Simulation summary

[DFT-r2SCAN] SrCu2Sb2 (P4/nmm, #129), (100) facet, 9.1 Å film: work function = 4.08 eV
[DFT-PBE] AsSbSTe2, ultrathin sheet, under +1.6% of biaxial strain in its plane (remark: doubtful): ionization energy = 5.75 eV
[DFT (LDA)] Ga2SeS (P-6m2), Cl substituting for S, 1 in 8 (remark: doubtful: it includes the strain energy of another functional's geometry): substitution energy E_sub = 0.80 eV
[r²SCAN+rVV10] C (Fmmm, #69), ultrathin sheet, 1 layer: energy of cleavage = 0.37 J m⁻²
[MACE-MPA-0 (machine-learned potential)] Co3Ag3Cu3InPd2 (P3m1): Debye temperature from elastic constants = 251.3 K
[DFT-r2SCAN] vacancy-ordered double perovskite Cs2SnCl6 (Fm-3m), Sc substituting for Sn, 1 in 4: net spin magnetisation per cell = 1 μB, largest atomic spin magnetic moment = 0.108 μB
[DFT-PBE] Mo7W (Im-3m), Au substituting for W, 1 in 4 (remark: doubtful: it includes the strain energy of another functional's geometry): substitution energy E_sub = 1.32 eV
[B3LYP] BaSrZrTiO6 (Pmm2) (remark: doubtful: it includes the strain energy of another functional's geometry): E_mix (ref. BaSrTi2O6 and BaSrZr2O6, both Pmm2) = 13.48 meV/atom
[r²SCAN+D3(BJ)] 1T'-MoTe2, As_Te (site 2 of 4), 6.25% As: density of states N(E) averaged over approximately E_F ± 0.4 eV = 0.304 states/eV per atom
[DFT-PBEsol] CdSbS2Br (C2/m, #12), Al_Cd (next to 4 Br and 2 S), 1 in 6: substitution energy E_sub = -0.17 eV
[r²SCAN0] HgCdSeTe (R3m, #160), V_Te^{0}, 28-atom cell: calculated largest gap near E_F = 2.543 eV, calculated occupied-unoccupied gap = 2.543 eV
[r²SCAN+D4] Sb2Se3 (Pnma), sheet, 1 layer (remark: doubtful: it includes the strain energy of another functional's geometry): formation enthalpy = -0.19 eV atom⁻¹
[DFT-r2SCAN] Ba4F4BrClI2 (I4mm, #107): m_e* = 0.52 m0
[MACE-MPA-0 (machine-learned potential)] ScSbSe2Te (R3m, #160) (remark: doubtful: it includes the strain energy of another functional's geometry): formation enthalpy = -0.78 eV atom⁻¹
[rSCAN] PbTiBr6 (R3, #146), ultrathin sheet, 2 layers (remark: doubtful): ionization energy = 7.23 eV
[DFT-PBE] Cs2PtBr6, (110) slab, about 8 Å thick (on the ordered crystal's own axes): calculated lowest direct bandgap = 1.668 eV